Computed values

When a C atom (bonded to 2 C and S) of intact adsorbed PhSH on Mo(110), with half a layer of O in threefold hollows (2×1) (coverage 0.89 per nm²) is calculated with PBEsol ΔSCF on r2SCAN+rVV10 geometries (remark: not checked against measurements), the core-level C 1s binding-energy shift (relative to C bonded to 2 C and S in gaseous PhSH, after adding the adsorbate-free surface's work function) is -0.97 eV.
We ran scalar-relativistic r2SCAN on a single gas-phase pair of neutral Ti and La atoms (lowest electronic state found, relative to the separate atoms) (remark: not checked against measurements) and found that its interaction energy (0.7 Å apart) is 619.4 eV, its interaction energy (0.8 Å apart) is 387.5 eV and its interaction energy (0.9 Å apart) is 250.2 eV.
When surface-bound CH3CCH3 on silicon-terminated NiSi2(111) is calculated with r2SCAN+rVV10//rev-vdW-DF2 (remark: the same calculation in rev-vdW-DF2 missed its lab check), the formation energy (against CH4(g) and H2(g)) is 2.59 eV.
We ran r2SCAN+rVV10 on the reaction O-H* + SiMe3(NMe2) → O-SiMe3* + HNMe2 (SiMe3(NMe2) = (dimethylamino)trimethylsilane) on amorphous Al2O3 surface bearing 7.2 OH groups per nm² (1.11 nm² cell) (remark: not checked against measurements; one patch of a glass that a learned potential made; the slab has a lower form) and found that its reaction energy (from the separated reactants to the separated products) is -1.04 eV.
When a surface Hf atom (bonded to 6 O, and to Br of the adsorbate; 1.5 Å below the adsorbate-free surface's top heavy atom) beside the adsorbed product of the step O-HfBr3* + H2O → O-HfBr2(OH)* + HBr (earlier: HfBr4 binds at O-H and loses Br as HBr) on hydroxyl-covered monoclinic HfO2(-111) with OH densities of 2.3 nm⁻² (terminal) and 2.3 nm⁻² (bridging) (coverage 0.76 per nm²) is calculated with r2SCAN on r2SCAN+rVV10 geometries (remark: the product may have lower forms), the Bader charge of Hf (ground state) is 2.65 e and the Bader charge of Hf (with the core hole, counting its charge) is 2.75 e.
When (diisopropylamino)silane adsorbed on a full inhibitor layer of aniline (bound by aniline → C6H6N* + ½ H2; 2.0 per nm²) on bare W(110) (1.48 nm² cell) is calculated with transition-state theory on optB88-vdW//r2SCAN+rVV10 (remark: not checked against measurements; with estimated vibrations), the Arrhenius activation energy of molecular desorption (250 °C) is 3.09 eV, the log10 of the rate constant of molecular desorption in s⁻¹ (150 °C) is -18.1, the log10 of the rate constant of molecular desorption in s⁻¹ (250 °C) is -11.1 and the log10 of the rate constant of molecular desorption in s⁻¹ (350 °C) is -6.3.
We ran RPBE on C11b WSi2 with W substituted on Si sites at the (114)[1-10] symmetric tilt grain boundary (one antisite atom per 0.82 nm²) (remark: not checked against measurements; the fracture surfaces are metastable) and found that its Rice-Wang change in the work of separation per antisite atom (negative if embrittling) (antisite atom at its most stable site on either fracture surface) is 0.21 eV.
When CH3NCH* dissociation into CH3N* and CH* on the Al/Sc-terminated Al3Sc(111) surface is calculated with rev-vdW-DF2 (remark: this method missed its lab check), the activation barrier from the adsorbed reactant is 0.80 eV.
When atomic I adsorbed on Co/Si-terminated CoSi(100) is calculated with rev-vdW-DF2, the shortest bond from adsorbate I to surface Co is 2.57 Å and the shortest bond from adsorbate I to surface Si is 2.76 Å.
When the point defect Cl_i in GaSb-I is calculated with HSE06 (remark: a lower state may be missing; this method missed its lab check), the highest stable charge is 1 e and the lowest stable charge is -1 e.
When the etch step (*Si)(*SiF)SiF2 + H(g) → (*Si)SiHF2 + *SiF• (H• breaking the Si-Si chain bond; once the site has reacted with 1 F2) on F/Si(110) at a coverage of one F on every top-layer Si atom (1.25 nm² cell) is calculated with HSE06-D3(BJ)//r2SCAN+rVV10 with a CCSD(T) cluster correction (remark: not checked against measurements), the reaction energy (from the separated reactants to the product) is -1.26 eV.
We ran rev-vdW-DF2 on P_Ta in ε-TaN(10-11) (N termination, site depth 3.3 Å) and found that its height of P above the clean surface's top atoms is -2.89 Å, its displacement of P from the lattice site is 0.53 Å, its distance from P to the nearest N is 1.77 Å, its Bader charge of P is 1.50 e and its largest displacement of a host atom is 0.40 Å.
When the point defect Co_Al in wurtzite AlN (P6_3mc) (charge -1, 3 unpaired electrons, no free-carrier scattering, averaged over directions) is calculated with r2SCAN + T-matrix and Boltzmann transport (remark: this method missed its lab check on dopants that give free carriers; the defect's scattering is probably a little low; leaves out scattering by the defect's spin or reorientation), the threshold defect concentration (lowering the lattice thermal conductivity at 300 K by 10%) is 5.2e+18 cm⁻³ and the threshold defect concentration (lowering the lattice thermal conductivity at 300 K by 50%) is 9.4e+19 cm⁻³.
When a Zn atom (bonded to 4 O at 1.84 to 2.12 Å) in amorphous indium gallium zinc oxide with an atomic ratio of In:Ga:Zn = 1:3:2 (defect-free, quenched sample 7) is calculated with r2SCAN with semicore states (remark: such values missed their lab check; a learned potential made the glass), the quadrupole coupling C_Q of ⁶⁷Zn is -33.7 MHz.
When defect complex V_O + 2 H near the heterointerface of an amorphous Al2O3 film on amorphous InGa3Zn2O8 (4.9 Å into the amorphous InGa3Zn2O8 from interface 1) is calculated with HISS (remark: one site in one model; a lower structure may be missing; the passivant doesn't stay bonded at the defect; a nearby site is lower; a lower state of another sort isn't counted; includes a wider rearrangement of the stack; an unsure charge correction; not checked against measurements), the binding energy (positive if bound) relative to 2 free H atoms (Fermi level at the VBM of amorphous InGa3Zn2O8) is 12.02 eV and the binding energy (positive if bound) relative to 2 free H atoms (Fermi level at mid-gap of amorphous InGa3Zn2O8) is 8.21 eV.
We ran LDA on rock salt AlN with Zn on 6.25% of the cation sites and Mo on 2.08% of the cation sites (stress-free, one quasi-random Al44Zn3MoN48 cell) (remark: the same calculation in r2SCAN+rVV10 missed its lab check) and found that its energy relative to the wurtzite phase is 211.0 meV per formula unit.
When (La, Sc) co-substituted perovskite SrTiO3 (4 La on Sr sites and 4 Sc on Ti sites per 8 formula units) (one quasi-random cell, stress-free, space group P1, pseudocubic axes a ≤ b ≤ c) is calculated with r2SCAN+rVV10 (remark: this method missed its lab check; the cell is polar, so this may be a frozen ferroelectric's response; omits the quantum motion that keeps real SrTiO3 non-polar), the soft-mode frequency along a is 144 cm-1, the soft-mode frequency along b is 144 cm-1, the soft-mode frequency along c is 148 cm-1, the soft-mode share of the ionic permittivity along a is 0.10, the soft-mode share of the ionic permittivity along b is 0.22 and the soft-mode share of the ionic permittivity along c is 0.17.
When cleavage through a sheet of Si on Rh sites in the (111) plane of Rh (Fm-3m) (4.0 Si per nm² or 1 per 4 primitive cells of the plane, neutral cell, cut between atomic planes 2.19 Å apart) is calculated with r2SCAN, the rigid separation energy (rigidly separated, far apart) is 4.359 J/m².
When tmeda adsorbed on Ni(111) (tmeda: tetramethylethylenediamine) is calculated with rev-vdW-DF2, the zero-point energy change on adsorption is 0.05 eV, the net Bader charge on the adsorbate is 0.08 e, the work function change on adsorption (one adsorbate per 0.85 nm²) is -2.05 eV and the highest harmonic wavenumber of the adsorbate is 3023 cm-1.
When an In atom (neighbours O at 2.09, 2.10, 2.11, 2.13, 2.23 and 2.31 Å; nearest metal Ga at 2.99 Å; 2.71 Å from the defect) at interstitial H (charge 0; as H on metal; nearest metals Ga at 1.9 Å, Ga at 2.5 Å, In at 2.7 Å, Ga at 2.7 Å and In at 2.7 Å) in indium gallium oxide (amorphous, 1 In per 1 Ga) is calculated with HSE06 on r2SCAN geometries (remark: a learned potential made the glass; this form is never the stable one in HSE06), the net s spin on the atom (in its PAW sphere) is -0.002 electrons, the net p spin on the atom (in its PAW sphere) is -0.003 electrons and the net d spin on the atom (in its PAW sphere) is -0.001 electrons.
We ran PBEsol + Boltzmann transport on B19 AuCd (Pmma) (remark: the same calculation in r2SCAN missed its lab check) and found that its phonon-limited resistivity at 373 K (along a) is 6.67 μΩ cm, its phonon-limited resistivity at 373 K (along b) is 8.19 μΩ cm, its phonon-limited resistivity at 373 K (along c) is 8.13 μΩ cm and its phonon-limited resistivity at 373 K (averaged over directions) is 7.59 μΩ cm.
We ran r2SCAN with a full core hole on an O atom (neighbours Zn at 1.92 Å (which has 4 O), Zn at 1.96 Å (4 O), Zn at 2.04 Å (5 O), In at 2.21 Å (5 O)) in amorphous In-Zn oxide (In:Zn = 1:1) (defect-free, quenched sample 4, 1 eV broadening, energy scale calibrated to ZnO's measured peak) (remark: such values missed their lab check; a learned potential made the glass) and found that its onset of the O K-edge absorption (where the cross-section reaches 0.25 Mb) is 531.74 eV, its centroid of the O K-edge absorption (over 528 to 548 eV) is 538.69 eV, its peak energy of the O K-edge absorption (1st of 3 peaks) is 534.2 eV, its peak energy of the O K-edge absorption (2nd of 3 peaks) is 536.9 eV and its peak energy of the O K-edge absorption (3rd of 3 peaks) is 541.4 eV.
When a single Cl-for-O substitution in an amorphous oxide with cation composition In:Ga:Zn = 5:1:6 (at an O site originally bonded to Zn at 1.94 Å, Zn at 1.97 Å, Zn at 2.03 Å, In at 2.10 Å, Fermi level at the conduction band minimum, against ½Cl2 and ½O2) is calculated with HSE06 (remark: a learned potential made the glass; not checked against measurements; one site in one model), the formation energy (charge +1) is 1.36 eV.
When Al(NMe2)3 adsorbed on Ir(111), with a quarter layer of O in fcc hollows (2×2) (coverage 0.98 per nm², intact) is calculated with vdW-DF2, the shortest bond from adsorbate Al to surface O is 1.85 Å.